Simulation summary

At the r2SCAN level, YMgPd<sub>5</sub>As<sub>2</sub> (P4/mmm, no. 123) shows a formation energy from the elements of -0.8 eV atom⁻¹.
According to r2SCAN, Sr<sub>2</sub>Mg<sub>4</sub>Au<sub>3</sub>In (P-4m2, no. 115) has an average Bader volume per Sr atom of 21.2 Å³, an average Bader volume per Mg atom of 8.2 Å³, an average Bader volume per Au atom of 44.8 Å³ and an average Bader volume per In atom of 36.4 Å³.